CaMg(AsO4)F (C2/c), Li on Mg's site; r²SCAN with HSE06 band edges (remark: further charges may be stable); PL FWHM (300 K, electron capture, initial charge 0) 0.82 eV